First-principles data

Formula  Case  Theory  Remark  Result
the aqueous oxidation of the Si-Si bond of Si(SiH3)F2-SiH3 (a cluster model of silicon) by Cl2  3 further explicit waters, etchant at 1 mol/L, multistep oxidation  DLPNO-CCSD(T)/CBS//B3LYP-D4 plus ωB97M-V/SMD solvation  this method missed its lab check  relative Gibbs energy of the pre-reactive complex (25 °C, separated reactants as zero) 30.7 kJ mol⁻¹; relative Gibbs energy of TS1 (Si-O bond forming and H transfer, 25 °C, separated reactants taken as zero) 68.6 kJ mol⁻¹; Gibbs free energy change for forming the intermediate adduct from the separated reactants at 25 °C 52.7 kJ mol⁻¹; free energy of the second transition state (formation of the Si-Cl bond with cleavage of the Si-Si and Cl-Cl bonds) with respect to the isolated reactants at 25 °C 81.1 kJ mol⁻¹; Gibbs free energy of the product complex relative to the separated reactants at 25 °C -391.3 kJ mol⁻¹
the aqueous cleavage of the Si-O bond of SiF2-O in the ring SiF2O(SiH2O)4 (a cluster model of SiO2) by acid hydrolysis with H3O⁺  3 further explicit waters, etchant at 1 mol/L, associative path  PBE0-D3(BJ)/SMD//B3LYP-D4  this method missed its lab check; probably too high, as the hydronium must stay beside the bond  relative Gibbs energy of the pre-reactive complex (25 °C, separated reactants as zero) 36.4 kJ mol⁻¹; Gibbs free energy of the first transition state (Si-O bond formation) relative to the separated reactants at 25 °C 70.1 kJ mol⁻¹; free energy of intermediate 1 (adduct) at 25 °C with respect to the separated reactants 59.6 kJ mol⁻¹; ΔG‡(TS2, H transfer) measured from the separated reactants at 25 °C 72.3 kJ mol⁻¹; relative Gibbs energy of the adduct INT2 (25 °C, separated reactants as zero) 72.5 kJ mol⁻¹; TS3 free energy referenced to the free reactants (H transfer, 25 °C) 75.8 kJ mol⁻¹
attack of F⁻(aq) that cleaves the Al–O linkage in Al(OH)2(H2O)–OSi(OH)3 (a molecular model of aluminum silicate)  3 added explicit waters, c(etchant) = 1 mol/L, via initial addition of the new group to the metal  ωB97M-V/SMD//B3LYP-D4  this method missed its lab check; includes the metal's uptake of water; the metal may hold too few waters; forms with a further bridge, which can be much lower, were left out  relative Gibbs energy of the pre-reactive complex (25 °C, separated reactants as zero) -14.0 kJ mol⁻¹; Gibbs free energy of the first transition state (Al-F bond formation) relative to the separated reactants at 25 °C 17.3 kJ mol⁻¹; Gibbs energy change at 25 °C from the separated reactants to the first intermediate (bond uncleaved, metal bearing a new group other than water) -52.3 kJ mol⁻¹; relative Gibbs energy of TS2 (2 H transfers, 25 °C, separated reactants = 0) 15.3 kJ mol⁻¹; ΔG of the second intermediate vs. separated reactants (bond intact, new ligand other than H2O on the metal, 25 °C) -7.9 kJ mol⁻¹; Gibbs free energy of the product complex relative to the separated reactants at 25 °C -31.1 kJ mol⁻¹
Si–O bond cleavage in Si(OSiH3)F2-OSiH3 (a cluster model of SiO2) by H2F3⁻ in aqueous solution  associative attack at 1 molar etchant, with 3 more water molecules included explicitly  PBE0-D3(BJ)/SMD//B3LYP-D4  this method missed its lab check  relative Gibbs energy of the pre-reactive complex (25 °C, separated reactants as zero) 28.5 kJ mol⁻¹; relative Gibbs energy of TS1 (Si-F bond forming and H transfer, 25 °C, separated reactants taken as zero) 39.5 kJ mol⁻¹; free energy of intermediate 1 (adduct) at 25 °C with respect to the separated reactants 11.9 kJ mol⁻¹; Gibbs free energy of TS2 (Si–F bond formation and 2 H transfers) relative to the separated reactants at 25 °C 40.0 kJ mol⁻¹; relative Gibbs energy of the adduct INT2 (25 °C, separated reactants as zero) 14.1 kJ mol⁻¹; Gibbs free energy change for forming the third intermediate (adduct) from the isolated reactants at 25 °C 14.5 kJ mol⁻¹
Si-Si bond cleavage in SiH2(SiH3)-SiH3 (a cluster model of silicon) by HF in aqueous solution  no further explicit waters, etchant at 1 mol/L, direct path with no adduct  DLPNO-CCSD(T)/CBS//B3LYP-D4 plus ωB97M-V/SMD solvation  this method missed its lab check  relative Gibbs energy of the pre-reactive complex (25 °C, separated reactants as zero) 19.4 kJ mol⁻¹; Gibbs energy of the transition state relative to the separated reactants (Si-F forms, Si-Si breaks and H transfer, 25 °C) 202.4 kJ/mol; Gibbs free energy of the product complex relative to the separated reactants at 25 °C -73.0 kJ mol⁻¹
aqueous-phase oxidation of the germanium–hydrogen bond of Ge(GeH3)2F-H, a cluster representing germanium, by peroxyacetic acid  explicit solvation by 3 extra waters, 1 molar etchant, oxidation in more than one elementary step  ωB97M-V/SMD//B3LYP-D4  this method missed its lab check  relative Gibbs energy of the pre-reactive complex (25 °C, separated reactants as zero) 23.8 kJ mol⁻¹; Gibbs free energy change for forming the intermediate adduct from the separated reactants at 25 °C 22.0 kJ mol⁻¹; Gibbs free energy of the product complex relative to the separated reactants at 25 °C -364.4 kJ mol⁻¹
the aqueous cleavage of the Si-Sn bond of SiH2(OH)-SnH3 (a cluster model of SiGeSn) by HF  3 further explicit waters, etchant at 1 mol/L, associative path  r²SCAN-D4/SMD//B3LYP-D4  this method missed its lab check  relative Gibbs energy of the pre-reactive complex (25 °C, separated reactants as zero) 18.1 kJ mol⁻¹; free energy of intermediate 1 (adduct) at 25 °C with respect to the separated reactants 50.1 kJ mol⁻¹; relative Gibbs energy of the adduct INT2 (25 °C, separated reactants as zero) 14.7 kJ mol⁻¹; Gibbs free energy of TS3 (Si-Sn bond cleavage and H transfer) relative to the separated reactants at 25 °C 30.9 kJ mol⁻¹; relative free energy ΔG of the bond-cleaved intermediate Int3 bearing a new group on the centre at 25 °C (separated reactants taken as zero) 1.9 kJ mol⁻¹; ΔG(isolated reactants → H-transfer TS4) at 25 °C 12.6 kJ mol⁻¹
neutral aqueous hydrolysis of Si(OH)F2–OSiH3 (a cluster mimicking SiO2) at the Si–O bond  +3 explicit H2O, pure H2O, associative  LC-ωPBE-D3(BJ)/SMD//B3LYP-D4  this method missed its lab check  relative Gibbs energy of the pre-reactive complex (25 °C, separated reactants as zero) 11.2 kJ mol⁻¹; Gibbs free energy of the first transition state (Si-O bond formation) relative to the separated reactants at 25 °C 29.9 kJ mol⁻¹; free energy of intermediate 1 (adduct) at 25 °C with respect to the separated reactants 16.0 kJ mol⁻¹; relative Gibbs energy of the adduct INT2 (25 °C, separated reactants as zero) 30.5 kJ mol⁻¹; TS3 free energy referenced to the free reactants (H transfer, 25 °C) 34.7 kJ mol⁻¹; Gibbs free energy change for forming the third intermediate (adduct) from the isolated reactants at 25 °C 35.6 kJ mol⁻¹
aqueous cleavage of the Si-O bond of Si(CH(CH3)2)(OH)2-OSiH3 (a cluster model of a low-k film or a silane's monolayer) by HF with H3O⁺  1 M pre-complexed etchant, +3 explicit H2O, associative route  PBE0-D3(BJ)/SMD//B3LYP-D4  this method missed its lab check  relative Gibbs energy of the pre-reactive complex (25 °C, separated reactants as zero) 23.4 kJ mol⁻¹; Gibbs free energy of the first transition state (Si-F bond formation and 2 H transfers) relative to the separated reactants at 25 °C 71.9 kJ mol⁻¹; free energy of intermediate 1 (adduct) at 25 °C with respect to the separated reactants 33.1 kJ mol⁻¹; ΔG‡(TS2, H transfer) measured from the separated reactants at 25 °C 55.9 kJ mol⁻¹; relative Gibbs energy of the adduct INT2 (25 °C, separated reactants as zero) 56.9 kJ mol⁻¹; TS3 free energy referenced to the free reactants (H transfer, 25 °C) 56.8 kJ mol⁻¹
neutral aqueous hydrolysis of Al(OH)2(H2O)–SbH2 (a cluster mimicking AlSb) at the Al–Sb bond  hydrolysis in pure H₂O, 3 explicit waters in addition to the reactants  r²SCAN-D4/SMD//B3LYP-D4  this method missed its lab check; includes the metal's uptake of water; the metal may hold too few waters  relative Gibbs energy of the pre-reactive complex (25 °C, separated reactants as zero) -21.1 kJ mol⁻¹; Gibbs energy of the first transition state relative to the separated reactants (Al-Sb breaks, 25 °C) 0.8 kJ/mol; Gibbs energy of the intermediate relative to the separated reactants (with the bond broken and no new group other than water on the metal, 25 °C) -12.4 kJ/mol; ΔG‡(TS2, H transfer) measured from the separated reactants at 25 °C -16.2 kJ mol⁻¹; Gibbs free energy of the product complex relative to the separated reactants at 25 °C -85.2 kJ mol⁻¹
Zr-N cleavage by aqueous HF2⁻ etchant on surface-oxidized Zr nitride (surface cluster model Zr(OH)3-NH2)  3 added explicit waters, c(etchant) = 1 mol/L, via initial addition of the new group to the metal  PBE0-D3(BJ)/SMD//B3LYP-D4  this method missed its lab check; includes the metal's uptake of water; the metal may hold too few waters  relative Gibbs energy of the pre-reactive complex (25 °C, separated reactants as zero) -77.3 kJ mol⁻¹; Gibbs free energy of the first transition state (Zr-F bond formation) relative to the separated reactants at 25 °C -42.4 kJ mol⁻¹; Gibbs energy change at 25 °C from the separated reactants to the first intermediate (bond uncleaved, metal bearing a new group other than water) -113.3 kJ mol⁻¹; G(TS2) − ΣG(isolated reactants) for the Zr–F bond-forming step at 25 °C -79.8 kJ mol⁻¹; ΔG of the second intermediate vs. separated reactants (bond intact, new ligand other than H2O on the metal, 25 °C) -139.6 kJ mol⁻¹; relative Gibbs energy of TS3 (Zr-N scission, 25 °C, separated reactants = 0) -96.1 kJ mol⁻¹
aqueous oxidation of the Si-Si bond of Si(GeH3)(SiH3)(OH)-SiH3 (a cluster model of SiGe) by peracetic acid  explicit solvation by 3 extra waters, 1 molar etchant, oxidation in more than one elementary step  ωB97M-V/SMD//B3LYP-D4  this method missed its lab check  relative Gibbs energy of the pre-reactive complex (25 °C, separated reactants as zero) 23.0 kJ mol⁻¹; Gibbs free energy of the first transition state (Si-O bond formation and 2 H transfers) relative to the separated reactants at 25 °C 81.5 kJ mol⁻¹; free energy of intermediate 1 (adduct) at 25 °C with respect to the separated reactants 75.5 kJ mol⁻¹; ΔG‡(TS2, H transfer) measured from the separated reactants at 25 °C 79.1 kJ mol⁻¹; relative Gibbs energy of the adduct INT2 (25 °C, separated reactants as zero) 73.6 kJ mol⁻¹; Gibbs energy of the third transition state relative to the separated reactants (Si-O forms, Si-Si breaks, O-O breaks and 3 H transfers, 25 °C) 92.4 kJ/mol
aqueous cleavage of the Si-F bond of Si(OSiH3)2(OH)-F (a cluster model of fluorinated SiO2) by OH⁻  associative attack at 1 molar etchant, with 3 more water molecules included explicitly  ωB97M-V/C-PCM//B3LYP-D4  this method missed its lab check  relative Gibbs energy of the pre-reactive complex (25 °C, separated reactants as zero) -28.4 kJ mol⁻¹; Gibbs free energy of the first transition state (Si-O bond formation and 2 H transfers) relative to the separated reactants at 25 °C 23.4 kJ mol⁻¹; Gibbs free energy change for forming the intermediate adduct from the separated reactants at 25 °C -30.0 kJ mol⁻¹; ΔG of TS2 vs. separated reactants (Si–F cleavage, 25 °C) -17.4 kJ mol⁻¹; Gibbs free energy of the product complex relative to the separated reactants at 25 °C -39.0 kJ mol⁻¹
aqueous cleavage of the Si-Ge bond of Si(OSiH3)(GeH3)2-GeH3 (a cluster model of SiGe under its native oxide) by F⁻  associative attack at 1 molar etchant, with 3 more water molecules included explicitly  LC-ωPBE-D3(BJ)/SMD//B3LYP-D4  this method missed its lab check  relative Gibbs energy of the pre-reactive complex (25 °C, separated reactants as zero) 37.5 kJ mol⁻¹; Gibbs free energy of the first transition state (Si-F bond formation) relative to the separated reactants at 25 °C 73.6 kJ mol⁻¹; free energy of intermediate 1 (adduct) at 25 °C with respect to the separated reactants 52.6 kJ mol⁻¹; Gibbs free energy of the second intermediate (bond cleaved, new group on the central atom) relative to the separated reactants at 25 °C 66.1 kJ mol⁻¹; Gibbs energy at 25 °C of the third activated complex (formation of the Si–O bond and transfer of hydrogen) taking the separated reactants as zero 81.0 kJ mol⁻¹; Gibbs free energy of the product complex relative to the separated reactants at 25 °C -30.5 kJ mol⁻¹
the aqueous cleavage of the Ti-O bond of Ti(OH)3-OTi(OH)3 (a cluster model of TiO2) by H2O2 (keeping its O-O bond)  3 further explicit waters, etchant at 1 mol/L, a path on which the metal first binds the new group  LC-ωPBE-D3(BJ)/SMD//B3LYP-D4  this method missed its lab check; includes the metal's uptake of water; the metal may hold too few waters; forms with a further bridge, which can be much lower, were left out  relative Gibbs energy of the pre-reactive complex (25 °C, separated reactants as zero) 11.1 kJ mol⁻¹; Gibbs free energy of the first transition state (Ti-O bond formation) relative to the separated reactants at 25 °C 22.2 kJ mol⁻¹; Gibbs energy change at 25 °C from the separated reactants to the first intermediate (bond uncleaved, metal bearing a new group other than water) 16.2 kJ mol⁻¹; relative Gibbs energy of TS2 (2 H transfers, 25 °C, separated reactants = 0) 58.7 kJ mol⁻¹; ΔG of the second intermediate vs. separated reactants (bond intact, new ligand other than H2O on the metal, 25 °C) -1.9 kJ mol⁻¹; Gibbs energy at 25 °C of the third activated complex (formation of the Ti–O bond and transfer of hydrogen) taking the separated reactants as zero 5.3 kJ mol⁻¹
aqueous cleavage of the Ti-N bond of Ti(OH)3-NHTi(OH)3 (a cluster model of the oxidised surface of a nitride of Ti) by acetic acid  3 added explicit waters, c(etchant) = 1 mol/L, via initial addition of the new group to the metal  ωB97M-V/SMD//B3LYP-D4  this method missed its lab check; includes the metal's uptake of water; the metal may hold too few waters; forms with a further bridge, which can be much lower, were left out  relative Gibbs energy of the pre-reactive complex (25 °C, separated reactants as zero) -16.6 kJ mol⁻¹; Gibbs free energy of the first transition state (Ti-O bond formation) relative to the separated reactants at 25 °C 1.9 kJ mol⁻¹; G(intermediate) − G(separated reactants) at 25 °C (bond intact, new non-aqua ligand on the metal) -23.2 kJ mol⁻¹; ΔG of TS2 vs. separated reactants (Ti–N cleavage, 25 °C) -5.7 kJ mol⁻¹; Gibbs free energy of the product complex relative to the separated reactants at 25 °C -71.1 kJ mol⁻¹